vanadium gallium nitride (V4Ga2N) (I41/amd), (101) face by r2SCAN -> γ_surf 1.9 J m⁻²
titanium tungsten oxide (Ti2WO6) (P-31m) by r2SCAN -> highest magnetic moment on any atom 0.54 μB, magnetization 0.25 T, unsigned degree of spin polarisation at E_F 97 %, energy change from FM to the most stable non-FM ordering 38 meV per magnetic atom
B6 Ca1 O18 Sn1 Sr6 (R-3) by DD-r2SCANH with spin-orbit coupling -> DD-r²SCANH E_g(min. direct) − E_g(fundamental) 0.07 eV
α-GeTe by HSE06 -> hole Fermi surface complexity factor (HSE06) 8.5, HSE06 hole effective mass along the lightest direction 0.18 m_0, largest eigenvalue of the HSE06 hole effective mass tensor 0.25 m_0, minimum same-k energy spacing between the topmost valence band and the next near the valence band maximum in HSE06 1.54 eV, assured hole Fermi surface complexity factor (HSE06) 8.5, assured m*_DOS,h (HSE06) 0.83 m_0
LaFe3Al2 (Cmmm), (221) surface by r2SCAN -> γ_surf 1.5 J m⁻²
radium strontium tantalum nitride (RaSrTa4N8) (P-31m) by r2SCAN -> ρ 7.93 g cm⁻³, signed distance to the hull of all other phases (positive above) -50 meV atom⁻¹, E_coh 6.59 eV atom⁻¹
MgNi2Sb (Fm-3m), (221) surface, no spin by r2SCAN (remark: perhaps lowered by a distortion) -> γ_surf 0.9 J m⁻²
Ca2Pd2Ga (C2/c) by r2SCAN -> ρ 5.66 g cm⁻³, signed distance to the hull of all other phases (positive above) -37 meV atom⁻¹, E_coh 3.84 eV atom⁻¹, density of states at the Fermi energy 0.23 per eV per atom
dysprosium iron carbide (Dy2Fe17C3) (R-3m) by r2SCAN (remark: 4f moments left out) -> highest magnetic moment on any atom 3.00 μB, magnetization 1.78 T, unsigned degree of spin polarisation at E_F 37 %, energy change from FM to the most stable non-FM ordering 137 meV per magnetic atom
barium tantalum nitride (Ba2TaN3) (C2/c) by HSE06 -> theoretical bandgap energy 3.0 eV
Sc-Pt-Cu compound Sc4Pt3Cu (Pm) by r2SCAN -> compression modulus 119 GPa
barium cobalt vanadium oxide (Ba24CoV7O40) (Imm2) by r2SCAN+U -> formation enthalpy -2.9 eV atom⁻¹